* Sc4Rh2AuIn (R-3m): DFT-r2SCAN ⟨V_Bader⟩(Sc) 11.0 Å^3, ⟨V_Bader⟩(Rh) 26.6 Å^3, ⟨V_Bader⟩(Au) 27.2 Å^3, ⟨V_Bader⟩(In) 25.2 Å^3